DFT results

With HSE06, we obtain for Nb substituting for Sb (NbSb) in rhombohedral antimony telluride in R-3m (remark: a charge may not be stable; this method missed its lab check) a highest stable charge q of 2 e.
With r²SCAN with HSE06 band edges, we obtain for Ca substituting for Ga (CaGa) in luzonite Ga$_{3}$AlAs$_{4}$ in P-43m (alloy with an ordered atomic arrangement) (remark: this method missed its lab check) a highest stable charge q of 0.00 e and a minimum stable charge state of -1 e.
Calculations on Er substituting for Be (ErBe) in wurtzite beryllium oxide in P6$_{3}$mc with r²SCAN with HSE06 band edges (remark: the carriers may be the host's own; this method missed its lab check) yield a highest stable charge q of 1 e.
With DD-RSH-CAM, we obtain for an Ar interstitial (Ar$_\text{i}$) in c-boron phosphide (remark: the carriers may be the host's own; a lower state may be missing; this method missed its lab check) a highest stable charge q of 1 e and a minimum stable charge state of 0.00 e.